Simulation summary

r2SCAN run on Mn5Os2Ga (#115) finished: magnetic polarization (J = μ_0M) from r2SCAN = 0.51 T, self-consistent r2SCAN anisotropy field = 67.5 T, upper bound on the magnetic energy product calculated self-consistently with r²SCAN = 51 kJ/m³, magnetic hardness parameter κ (self-consistent r2SCAN) = 8.16
HSE06 run on tetragonal CsN3 finished: calculated Eg^dir = 5.49 eV